Calculated properties

compound, case, functional, remark, result
model 2 of the SiO2/Si(001) interface, Si atom (bonded to 3 O at 1.60 to 1.65 Å and 1 Si at 2.37 Å; bonded to the added O; 0.6 Å into the Si from the interface) at a regular Si-Si bond with added H and OH (charge 0; 0.6 Å into the Si from the interface) in a stack, HSE06 ΔSCF, atoms' shifts narrowly missed their lab check; one small model of the interface; the frozen core made Si's shifts 12% too large in test molecules, Si 2p binding energy shift with respect to the same atom without the defect 0.60 eV
diamond cubic elemental silicon, "substitutional germanium dopant next to a single vacancy, charge 0, atom: Si with 4 Si at 2.36 to 3.02 Å, 2.1 Å from the defect", r2SCAN ΔSCF, "such values missed their lab check; the ground state's spin is unsure; one k-point can split like atoms by about 0.3 eV; the frozen core may make Si's shifts 10 to 20% too large; less sure, as charge may have moved towards the hole", Si 2p core-level shift relative to the perfect crystal 0.06 eV; final-state term of the Si 2p CLS (referenced to the defect-free bulk) -0.47 eV